DFT results

Within HSE06, Bi2Ge3Te6 (R-3m) is found to have a calculated band gap of 0.98 eV. Experimentally, it has a band gap of 0.24 eV (0 K).